Calculated properties

compound  space group  case  theory  remark  result
Al(iPr-amd)(C2H5)2 adsorbed on Al/Cu-terminated θ-CuAl2(101)  -  iPr-amd: N,N'-diisopropylacetamidinate  rev-vdW-DF2  -  change in zero-point vibrational energy (ZPVE) upon adsorption 0.03 eV; Bader net charge Q_ads -0.41 e; ΔWF on adsorption, 1.88 nm² per adsorbate -0.80 eV; top harmonic vibrational frequency of the adsorbed species 3096 cm⁻¹
reaction Ru(chd)(CO)3* → Ru(CO)3* + chd* on Al-terminated RuAl(100) precovered with 14.9 Al per nm²  -  1.61 nm² cell, chd: 1,3-cyclohexadiene  optB88-vdW//rev-vdW-DF2  the same calculation in rev-vdW-DF2 missed its lab check on clean surfaces' barriers; the surface itself rearranges; the layer is metastable; DFT didn't follow the whole path  activation energy from the adsorbed reactant 0.35 eV
SiH₃N(CH₃)₂(g) + CH₃CH₂OH(g) → SiH₂(N(CH₃)₂)(OCH₂CH₃)(g) + H₂(g)  -  -  transition-state theory with Eckart tunneling on PW6B95-D3(BJ)//ωB97X-D3(BJ)  the same calculation in ωB97M-V missed its lab check on rates  log₁₀[k∞(100 °C)/(cm³ molec⁻¹ s⁻¹)] -30.2; log₁₀[k∞(200 °C)/(cm³ molec⁻¹ s⁻¹)] -27.1; log₁₀[k∞(300 °C)/(cm³ molec⁻¹ s⁻¹)] -25.1; log₁₀[k∞(400 °C)/(cm³ molec⁻¹ s⁻¹)] -23.6
(Zn, Ge)-codoped w-GaN with Zn on 16.7% and Ge on 16.7% of cation sites  -  stress-free, one quasi-random Ga32Zn8Ge8N48 cell, uniform polarization reversal through the layered hexagonal structure  HSE06 on r2SCAN+rVV10 geometries  not checked against measurements  ferroelectric switching barrier 463.3 meV per formula unit
amorphous In-Ga-Zn oxide (In:Ga:Zn = 3:1:2)  -  Ga atom (bonded to 4 O; 2.43 Å from the defect) at interstitial H (charge +1; as a hydroxyl; nearest metals In at 2.4 Å, In at 2.4 Å, Ga at 2.4 Å, Zn at 2.6 Å and Zn at 3.2 Å)  HSE06 on r2SCAN geometries  such values missed their lab check; a learned potential made the glass  gallium-71 quadrupolar coupling C_Q 11.0 MHz
bare (100) surface of TiN  -  ordered monolayer of the sulfonic acid C6H6O3S (R-SO3H → RSO3* + ½ H2, R = phenyl), 3.74 molecules per nm², 1 per cell  optB88-vdW on rev-vdW-DF2 geometries  not checked against measurements  reaction energy per molecule relative to the uncoated surface and gas-phase molecules (negative = favorable) -3.17 eV
θ-Al₂O₃  C2/m, No. 12  N_O-Hᵢ associate, in its lowest form at each charge  r2SCAN  the pair may not be bound; not checked against measurements  lowest principal value of the elastic dipole tensor for q = +2, EF = E_VBM (positive = expansive) -6.2 eV; middle of the three eigenvalues of the elastic dipole P, charge state q = +2, Fermi level pinned at the VBM, P > 0 for expansion 11.1 eV; maximum principal elastic dipole, charge +2, EF − E_VBM = 0 (positive for expansion) 15.9 eV
zircon-type ZrSiO₄  -  P_Si-P_Si associate, charge +1, spin 1/2, about Cs symmetry, nucleus: O with 1 Si at 1.61 Å and 2 Zr at 2.19 to 2.21 Å, 2.21 Å from the atom with the most spin, mean of 2 alike  r2SCAN on HSE06 geometries  this charge is never the stable one; the sign means little, as η is near 1  nuclear quadrupole coupling constant of ¹⁷O 2.62 MHz
Ag substituting for Al at the Σ3 (111)[1-10] symmetric tilt grain boundary in CsCl-type NiAl  -  one solute atom per 0.57 nm²  PBEsol  not checked against measurements; the fracture surfaces are metastable  free-surface minus interface segregation energy per solute atom (Rice-Wang, negative = embrittling), with the most stable site on either fracture surface -0.45 eV
V_O–2F complex near the interface of a-HfO₂ on a-SiO₂  -  5.5 Å into the amorphous SiO2 from interface 1  HSE06  one site in one model; not checked against measurements  DFT reaction energy of passivation against F₂ molecules, EF at mid-gap in amorphous HfO₂ (negative values exothermic) -7.68 eV; passivation energy, 2 HF in and H₂ out, exothermic < 0, Fermi level at amorphous HfO₂ mid-gap -1.87 eV
amorphous Ga-Zn mixed oxide with a molar Ga-to-Zn ratio of 1:5  -  O atom (bonded to 1 Ga and 3 Zn; 3.76 Å from the defect) at interstitial H (charge -1; as a hydroxyl; nearest metals Zn at 2.4 Å, Zn at 2.4 Å, Zn at 2.5 Å, Ga at 2.6 Å and Zn at 2.8 Å)  r2SCAN  such values missed their lab check; a learned potential made the glass; metals trap two of the electrons, and in HSE06 such forms are almost never as stable as charge +1; the sign means little, as η is near 1  ¹⁷O quadrupole coupling C_Q (eQV_zz/h) -3.03 MHz; asymmetry parameter η of the electric field gradient tensor 0.92
amorphous In-Ga-Zn-O (In:Ga:Zn = 1:2:1)  -  O atom (bonded to 2 In and 1 Ga; 3.21 Å from the defect) at an O vacancy (charge 0; the missing O was bonded to 2 In and 1 Ga; nearest metals Zn at 1.5 Å, Ga at 1.8 Å, In at 2.2 Å, In at 2.4 Å and In at 3.7 Å)  HSE06 on r2SCAN geometries  such values missed their lab check; a learned potential made the glass  ¹⁷O quadrupole coupling C_Q (eQV_zz/h) 6.37 MHz
antipolar orthorhombic (Pbca) Hf0.5Zr0.5O2 with Ca on 6.25% of the cation sites and compensating vacancies on 3.12% of the O sites  -  clamped to the polar phase's (001) plane at +2% biaxial strain, in its own lowest orientation, one quasi-random Hf15Zr15Ca2O62 cell  LDA  not checked against measurements  calculated bandgap (counting any defect levels) 3.72 eV
the transition state of the gas-phase ligand exchange SiBr4 + SiH2Cl2 → SiHBr3 + SiHBrCl2  -  singlet path  ωB97X-D3(BJ)  -  bond-forming Si···Br distance 2.48 angstrom; Mayer bond order of the incipient Si···Br bond 0.64
diamond-cubic Ge  Fd-3m  S on Ge's site next to Si on Ge's site, at the measured lattice, charge +1, spin 1/2, about Cs symmetry, nucleus: Ge with 4 Ge at 2.42 to 2.44 Å, 2.42 Å from the atom with the most spin  DD-PBE0 on HSE06 geometries  -  atomic spin population (Voronoi partitioning) 0.038 electrons
amorphous Ga2O3  -  O atom (bonded to 3 Ga; 2.60 Å from the defect) at an O vacancy with one H 2.1 Å away (charge -1; as H on metal; the missing O was bonded to 3 Ga; the metals nearest to the vacant site are Ga at 1.4 Å, Ga at 1.6 Å, Ga at 2.2 Å, Ga at 3.2 Å and Ga at 3.6 Å)  r2SCAN  such values missed their lab check; a learned potential made the glass; metals trap two of the electrons  ¹⁷O quadrupole coupling C_Q (eQV_zz/h) 6.52 MHz; asymmetry parameter η of the electric field gradient tensor 0.34
clean Mo(110)  -  F atom (bonded to Ti, and to Mo of the surface; one of 3 alike) of intact adsorbed TiF4, coverage 0.89 per nm²  r2SCAN ΔSCF on r2SCAN+rVV10 geometries  not checked against measurements  F 1s binding energy shift relative to F bonded to Ti in gas-phase TiF₄ (work function of the adsorbate-free surface added) -3.74 eV; F 1s BE shift, initial-state part (adsorbate-free surface WF added, reference: F bonded to Ti in gas-phase TiF₄) -0.72 eV; F 1s BE shift due to final-state effects, referenced to F bound to Ti in TiF₄ vapor (WF of the adsorbate-free surface added to the BE) -3.02 eV
gaseous GeMe2Br2  -  name: dibromodimethylgermane  binary-encounter-Bethe (BEB) theory on Hartree-Fock orbitals with an ωB97M-V threshold  not checked against measurements  total electron-impact ionization cross section at 12 eV 0.608 Å²
0.25 ML O(hcp)/Ru(0001)-(2×2)  -  surface O atom (bonded to 3 Ru, and to Hf of the adsorbate; 0.1 Å above the adsorbate-free surface's top heavy atom) beside intact adsorbed Hf(MeCp)2Me(OMe), coverage 0.57 per nm²  RPBE ΔSCF on r2SCAN+rVV10 geometries  its lab check passed, but had no case like this; at best metastable, as a reacted form is lower  EB(O 1s) (EF = 0, calibrated to one experimental line) 530.58 eV
amorphous In-Zn mixed oxide with a molar In-to-Zn ratio of 2:1  -  In atom (neighbours O at 2.01, 2.12, 2.34, 2.46 and 2.57 Å; H at 1.73 Å; nearest metal Zn at 3.09 Å; 1.73 Å from the defect) at interstitial H (charge -1; as H on metal; nearest metals In at 1.7 Å, Zn at 1.8 Å, In at 2.1 Å, In at 3.3 Å and In at 3.4 Å)  HSE06 ΔSCF on r2SCAN geometries  not checked against measurements; a learned potential made the glass; usually not the lowest form at this charge; without the cell's charged background, about 0.2 eV higher per unit of positive charge  In 3d core-level binding energy shift relative to the In average in the defect-free film -0.10 eV
reaction Ir(EtCp)(chd)* → Ir(cyclo[CH2CHCHCHCHCH])(EtCp)* + H* on Ir(211) precovered with 7.7 CO per nm²  -  1.82 nm² cell, chd: 1,3-cyclohexadiene  r2SCAN+rVV10//rev-vdW-DF2  the same calculation in rev-vdW-DF2 missed its lab check on clean surfaces' barriers  apparent activation energy relative to the gas-phase reactant -2.74 eV
polar orthorhombic (Pca21) HfO2 with Al on 6.25% of the cation sites and H on 3.12% of the anion sites  -  stress-free, one quasi-random Hf30Al2O62H2 cell  LDA  not checked against measurements  calculated bandgap (counting any defect levels) 4.13 eV
monoclinic β-Ga₂O₃ (C2/m) with 1.67% of the Ga atoms replaced by P (6.3×10²⁰ cm⁻³)  -  periodic array of neutral dopants, site beside 4 O, at the undoped r2SCAN lattice, site symmetry m, no spin-orbit coupling  TASK on r2SCAN geometries  not checked against measurements  electron Fermi energy (EF − Ec) from the unperturbed host band structure at the same carrier concentration 1.135 eV; g(EF) of the undoped host in the rigid-band model at equal electron concentration 2.1e+21 per eV per cm³
CuAu-I ordered InGaAs2  P-4m2  Ti on Ga's site, net spin 0 μB at charge +1 and 1 μB at charge 0  DD-r2SCAN  such barriers missed their lab check, and real ones can be far lower  ΔEb for electron capture, q = +1 (classical, from potential energy curves along the configuration coordinate) 0.06 eV; Marcus barrier for electron capture in charge state +1 0.06 eV; classical h⁺ capture barrier (CCD curve crossing, q_initial = 0) 0.06 eV; non-radiative hole-capture barrier by Marcus theory, starting from charge state 0 0.06 eV